First-principles data

missing O atom near the interface of a SiO₂ film on Si(001), 0.0 Å into the Si from interface 1, total charge 0, reaction: Si-Si + H2 → Si-H + H-Si
functional: RPBE
remark: one path at one site in one model; not checked against measurements
transition-state energy relative to the isolated neutral site and gas-phase H₂: 2.47 eV